At the r²SCAN+U+rVV10 level, spinel cobalt manganite (remark: the magnetic order is undecided) shows a largest atomic magnetic moment of 3.32 Bohr magnetons, a μ0M of 0.00 T and an E(lowest non-FM order) − E(FM) of -59 meV per magnetic atom. As measured, CoMn2O4 (spinel) has a saturation moment per atom of 0.014 μB (4 K).